First-principles data

C2 on Al/Cu-terminated η2-CuAl(001) (axis setting b < c < a); rev-vdW-DF2; shortest bond from adsorbate C to surface Al: 1.94 Å; shortest bond from adsorbate C to surface Cu: 2.20 Å; C-C bond length within the adsorbate: 1.27 Å